When an O atom (bonded to 2 Si at 1.60 to 1.67 Å with an angle of 151°; 4.0 Å from the defect's centre; 0.9 Å into the amorphous SiO2 from the interface) at interstitial H (charge -1; 3.0 Å into the Si from the interface) in a stack of SiO2 on (111)-oriented Si is calculated with HSE06 ΔSCF (remark: atoms' shifts narrowly missed their lab check; one small model of the interface), the O 1s CLS vs. mean BE inside defect-free a-SiO2 is -1.56 eV.
When an O atom (of a hydroxyl; neighbours In at 2.11 Å (which has 5 O), In at 2.12 Å (6 O); H at 0.989 Å; 0.99 Å from the defect) at interstitial H (charge -1; as a hydroxyl; nearest metals Ga at 2.6 Å, In at 2.6 Å, In at 2.6 Å, In at 2.7 Å and In at 3.2 Å) in amorphous oxide of In and Ga in the atomic ratio 1:1 is calculated with LAK ΔSCF on r2SCAN geometries (remark: a learned potential made the glass; it may ionize in a larger cell; metals trap two of the electrons, and in HSE06 such forms are almost never as stable as charge +1; without the cell's charged background, about 0.2 eV higher per unit of positive charge), the O 1s chemical shift in binding energy, referenced to the average of all O sites in the defect-free film is 0.48 eV.
When an O atom (bonded to 4 Hf at 2.13 to 2.26 Å; 3.3 Å from the defect's centre; 5.1 Å into the monoclinic HfO2 from the interface) at interstitial H (charge +1; 4.8 Å into the monoclinic HfO2 from the interface) in a stack of HfO2 (monoclinic, (001) orientation) on SiO2 (amorphous) is calculated with PBEsol ΔSCF on HSE06 geometries (remark: atoms' shifts narrowly missed their lab check; one small model of the interface), the O 1s core-electron binding energy (CEBE) minus its mean inside the monoclinic HfO2 without the defect is 0.42 eV, the initial-state term of ΔEB(O 1s) relative to the mean EB inside defect-free monoclinic HfO2 is 0.43 eV and the final-state (screening) contribution to the O 1s binding-energy shift with respect to the mean peak position inside the monoclinic HfO2 without the defect is -0.01 eV.
When an O atom (bonded to C and Si of the surface) of reacted atomic O (turned into CH3O (with CH3 from the slab, on Si)) on a-SiO2 (4.1 Si-CH3/nm²) (adsorption density 0.69 nm⁻²) is calculated with r2SCAN ΔSCF on r2SCAN+rVV10 geometries (remark: not checked against measurements; one small patch, and a learned potential made the glass; other products may be lower), the shift in O 1s core ionisation energy relative to oxygen attached to 2 H in H2O gas is -2.63 eV, the O 1s XPS shift due to initial-state effects, relative to O with 2 bonded H neighbors in H2O vapor is -0.21 eV and the screening term in ΔEB(O 1s) relative to O bound to 2 H in H2O(g) is -2.42 eV.
We ran LAK ΔSCF on r2SCAN geometries on an O atom (of a hydroxyl; neighbours Ga at 1.95 Å (which has 5 O), Ga at 2.03 Å (6 O), In at 2.32 Å (5 O); H at 0.994 Å; 0.99 Å from the defect) at interstitial H (charge +1; as a hydroxyl; nearest metals Ga at 2.5 Å, Ga at 2.6 Å, Ga at 2.6 Å, In at 2.8 Å and In at 2.9 Å) in amorphous oxide of In and Ga in the atomic ratio 2:1 (remark: a learned potential made the glass; without the cell's charged background, about 0.2 eV higher per unit of positive charge) and found that its O 1s chemical shift in binding energy, referenced to the average of all O sites in the defect-free film is 2.20 eV.
When an O atom (bonded to 1 H at 0.99 Å, 1 Zn at 2.04 Å and 2 In at 2.22 to 2.30 Å; bonded to the added H; 2.9 Å into the amorphous InGaZnO4 from the interface) at an O vacancy with added NH (charge +2; 1.4 Å into the amorphous InGaZnO4 from the interface) in a stack of bilayer of a-Al2O3 on top of a-InGaZnO4 is calculated with r2SCAN ΔSCF on HSE06 geometries (remark: atoms' shifts narrowly missed their lab check; one small model of the interface; includes a wider rearrangement of the stack; the passivant doesn't stay bonded at the defect), the O 1s core-level shift relative to the same atom in the defect-free structure is 1.71 eV.
When an O atom (of a hydroxyl; neighbours Zn at 1.92 Å (which has 4 O), In at 2.18 Å (5 O); H at 0.990 Å; 0.99 Å from the defect) at interstitial H (charge +1; as a hydroxyl; nearest metals Zn at 2.4 Å, In at 2.5 Å, Ga at 2.5 Å, Ga at 2.5 Å and Zn at 2.6 Å) in a-InGaZnO (In:Ga:Zn = 2:1:2) is calculated with r2SCAN ΔSCF (remark: a learned potential made the glass; without the cell's charged background, about 0.2 eV higher per unit of positive charge), the O 1s chemical shift in binding energy, referenced to the average of all O sites in the defect-free film is 1.56 eV.
We ran r2SCAN ΔSCF on Ga on Hf's site next to interstitial H in HfZrO4 (Pc) (polar orthorhombic phase, Hf and Zr in alternate (001) planes, charge 0, atom: O with 1 Hf at 2.05 Å and 2 Zr at 2.06 to 2.18 Å, 1.8 Å from the defect) (remark: such values missed their lab check) and found that its O 1s BE shift referenced to the same crystallographic site in the pristine host is -0.38 eV, its O 1s XPS chemical shift vs. the mean of all oxygen sites in the defect-free crystal is -0.16 eV, its initial-state term of ΔEB(O 1s) (defective minus perfect crystal, same site) is -0.36 eV and its final-state contribution to the O 1s core-level shift relative to the same site in the perfect crystal is -0.02 eV.
When an O atom (neighbours Zn at 1.95 Å (which has 4 O), Zn at 1.96 Å (4 O), Zn at 1.98 Å (4 O), In at 2.30 Å (5 O)) in a-InGaZnO (In:Ga:Zn = 5:1:6) (defect-free quenched configuration #4) is calculated with r2SCAN ΔSCF (remark: not checked against measurements; a learned potential made the glass), the O 1s chemical shift in binding energy, referenced to the average of all O sites in the defect-free film is 0.31 eV.
When an O atom (neighbours Zn at 2.04 Å (which has 4 O), Zn at 2.05 Å (4 O), Zn at 2.13 Å (4 O), In at 2.16 Å (5 O); 3.33 Å from the defect) at an O vacancy holding one H (charge +1; as H on metal; the missing O was bonded to 2 Ga and 1 Zn; nearest metals Ga at 1.9 Å, Zn at 2.7 Å, Ga at 3.1 Å, Zn at 3.2 Å and Ga at 3.3 Å) in low-density a-InGaZnO4 model with ρ = 5.24 g·cm⁻³ is calculated with HSE06 ΔSCF on r2SCAN geometries (remark: not checked against measurements; a learned potential made the glass; without the cell's charged background, about 0.2 eV higher per unit of positive charge), the O 1s chemical shift in binding energy, referenced to the average of all O sites in the defect-free film is 0.32 eV.
We ran r2SCAN ΔSCF on r2SCAN+rVV10 geometries on an O atom (bonded to C, and to Zr of the surface; accepting an H bond from O) of intact adsorbed acetylacetone (enol) on bare monoclinic ZrO2(-111) (coverage 0.75 per nm²) (remark: not checked against measurements; at best metastable, as a reacted form is lower) and found that its O 1s CLS w.r.t. the C-bound O site of gas-phase H(acac) is -1.27 eV, its initial-state part of the O 1s shift (relative to O bonded to C in gaseous Hacac) is 0.19 eV and its final-state (screening) part of the O 1s shift (relative to O bonded to C in gaseous Hacac) is -1.46 eV.
When an O atom (bonded to C; O-C 1.14 Å; one of 3 alike) of intact adsorbed Mo(CO)6 on Mo(110), with half a layer of O in threefold hollows (2×1) (coverage 0.89 per nm²) is calculated with PBEsol ΔSCF on r2SCAN+rVV10 geometries (remark: not checked against measurements; at best metastable, as a reacted form is lower), the O 1s binding energy plus the adsorbate-free surface's work function, minus the 1s binding energy of O bonded to C in gaseous hexacarbonylmolybdenum is -1.86 eV.